First-principles data

RuBiSe [P21/c] was studied in r2SCAN meta-GGA, where its density equals 10.14 g/cc, its mean nearest-neighbour (NN) spacing equals 2.536 angstrom, its unit cell dimension a equals 6.553 angstrom, its cell parameter along the b axis equals 6.447 angstrom, its lattice constant c equals 6.569 angstrom and its conventional-cell β equals 113.3 deg.
Within DFT (PBEsol), CaZn3O4 [R-3m] (remark: without LO-TO splitting) is found to have a highest Γ-point phonon frequency of 538 cm-1.